Within HISS, a (11-20) slab of dicalcium nitride hydride (Ca2NH) [R-3m, no. 166] (3.5 Å film) (remark: doubtful: it includes the strain energy of another functional's geometry) is found to have a surface energy of 1.03 J m-2.

IrPd2Te6 [P-31m, no. 162] was studied in MACE-MPA-0 (machine-learned potential), where its wavenumber of the lowest-lying optical phonon at the Brillouin zone centre (negative if imaginary) equals 64.34 cm^-1.

Within MACE-MPA-0 (machine-learned potential), UPdGa [P-62m] is found to have an atomic volume of 19.5 A^3/atom.

Ca-site Ba in calcium thioaluminate (CaAl2S4) [I422, no. 97] (1 in 4) was studied in optPBE-vdW, where its substitution energy equals -0.61 eV.

Within hybrid DFT (HSE06), the In2Al3P3Sb2 (11-20) surface [R3m, no. 160] (6.2 Å film) (remark: doubtful: it includes the strain energy of another functional's geometry) is found to have a surface energy of 0.59 J m-2.

O-site F in Y3O [R-3c, no. 167] (1 in 8) was studied in DFT (PBEsol), where its substitution energy equals 0.93 eV.

Within DFT (PBEsol), the Sc4Ni5Zn (110) surface [P4/mmm, no. 123] (6.6 Å film) is found to have an E_vac − E_F of 3.87 eV.

Within PBEsol+DMFT, SrCr2As2 [I4/mmm] (remark: not the ground state) is found to have a largest persistent d-electron local moment in the paramagnet of 3.162 Bohr magnetons and a largest instantaneous d-shell magnetic moment of 3.516 Bohr magnetons.

Within HSE03+SOC, the (100) surface of Pd2AuGa2 [P4/mbm] (3.6 Å film) is found to have an electronic density of states near the Fermi level (within about 0.2 eV) of 0.458 states/eV per atom.

Within OFR2, a neutral Ir vacancy defect in RuIrO4 [Cmmm, no. 65] (24-atom cell, from the pure elements) (remark: doubtful: it includes the strain energy of another functional's geometry) is found to have a formation enthalpy of 3.05 eV.

Within hybrid DFT (HSE06), a (001) film of CaSn2Te3 (about 13 Å thick ({110} on the underlying cubic axes), with S for the outermost Te) is found to have a calculated E_g (direct) of 1.097 eV.

Within PET-OMat-S (machine-learned potential), Ti-site Cu in Cu3Au-type TiPt3 (1 in 8) is found to have a substitution energy of 2.06 eV.

Experimentally, Cd0.8Zn0.2Te (alloy, F-43m) has an optical gap of 1.57 eV (300 K, transmission cut-on energy, optical transmission). Cl substituting for Te (next to 3 Cd and 1 Zn) in Cd4ZnTe5 [I-4] (1 in 15) was studied in WC, where its calculated largest eigenvalue gap in the neighborhood of the Fermi level equals 0.606 eV and its calculated ε(lowest unoccupied) − ε(highest occupied) equals 0.000 eV.

Ti2Ta2N3 [Fmmm, no. 69] was studied in DFT (PBEsol), where its electronic density of states near the Fermi level (within about 0.4 eV) equals 0.456 states/eV per atom.

the HfZr2Zn3 (110) surface [P4/mmm, no. 123] (11.6 Å film) was studied in vdW-DF-C09 (remark: doubtful: it includes the strain energy of another functional's geometry), where its surface energy equals 2.29 J m-2.

Within MS1, the NbCo4Al5 (110) surface [P4/mmm, no. 123] (4.0 Å film) (remark: doubtful) is found to have an electronic density of states near the Fermi level (within about 0.2 eV) of 0.792 states/eV per atom.

Zn-site Al (site 1 of 2) in MgCd4Zn2Te7 [Imm2, no. 44] (1 in 4) was studied in r2SCAN+rVV10 (remark: doubtful: it includes the strain energy of another functional's geometry), where its substitution energy equals 1.21 eV.

Within HSEsol, the KAuSe (010) surface [Cmcm, no. 63] (8.1 Å film) is found to have a calculated E_g (direct) of 2.929 eV.

ScTi2Fe3 [P4/mmm] was studied in DFT (r2SCAN), where its cell parameter a equals 2.975 angstrom, its cell parameter along the c axis equals 9.040 angstrom, its mass per unit volume equals 6.397 g/cc, its avg. NN distance r_NN equals 2.549 angstrom and its minimum atomic pair distance r_min equals 2.509 angstrom.

A neutral Sn vacancy defect (site 2 of 2) in Ba2Sn3S8 [C2/m, no. 12] (26-atom cell, from the pure elements) was studied in DFT (r2SCAN), where its formation enthalpy equals 2.47 eV.

Fe11CoB4 [Pm, no. 6] was studied in DFT (r2SCAN), where its formation enthalpy equals -0.15 eV atom⁻¹.

Within PET-MAD-S 1.6+D3(BJ) (machine-learned potential), ZnCd3Sn4As6Sb2 [P1, no. 1] is found to have a K_0 of 53 GPa.

A free-standing 2D crystal of NaH2I [P21/m, no. 11] (3 layers) was studied in N12, where its CBM depth below vacuum equals 1.32 eV.

Within DFT (r2SCAN), Ba-site K in Ba4Zn4N [I4/mmm, no. 139] (1 in 16) is found to have a cell parameter a of 7.921 angstrom, a cell parameter along the c axis of 8.685 angstrom, an avg. dopant–NN distance of 3.010 angstrom and a relative change in mean atomic volume of 0.196 %.